Computed values

Ti₂AlN (No. 194), bound C–vacancy pair, with the vacancy on the Ti site,, 3 Al and 3 Ti around the carbon atom | r2SCAN | closest C-Al contact: 2.02 Å | closest C-Ti contact: 2.11 Å | offset of the carbon atom from the closest occupied aluminum site (perfect-crystal position): 1.90 Å | off-centre distance of C from the nearest Ti vacancy site: 3.5 Å